* non-crystalline As₂Se₃, one HF molecule: transition-state theory on r²SCAN+rVV10 (remark: not checked against measurements; a learned potential made the glass; may hold only below about 10^3 Pa; uncertain by an order of magnitude or more; a real film may be far more permeable; in some cells a lower path may be missing, or the gas only turns or shifts at the saddle) log10 of the permeability in mol/(m s Pa) (dilute gas, 25 °C, median over 5 cells) -19.2
* amorphous GeS2, one HCl molecule, at one cell's bottleneck, centred 2.37 Å from the nearest atom of the undisturbed glass, closest contact H to S 2.01 Å: transition-state theory on r²SCAN+rVV10 (remark: not checked against measurements; a learned potential made the glass; for the intact gas, which may also react with the glass; uncertain by an order of magnitude or more; a real film may be far more permeable) log10 of the permeability in mol/(m s Pa) (that cell's, dilute gas, 200 °C) -19.2, log10 of the permeability in mol/(m s Pa) (that cell's, dilute gas, 400 °C) -18.0
* non-crystalline GeSe₂, one H2O molecule, bottleneck geometry for a single cell: centre to nearest atom of the empty glass 2.05 Å, shortest guest–glass separation H···Se 2.26 Å: transition-state theory on r²SCAN+rVV10 (remark: not checked against measurements; a learned potential made the glass; a lower path may be missing; uncertain by an order of magnitude or more; a real film may be far more permeable) log10 of the permeability in mol/(m s Pa) (that cell's, dilute gas, 200 °C) -18.0, log10 of the permeability in mol/(m s Pa) (that cell's, dilute gas, 400 °C) -17.0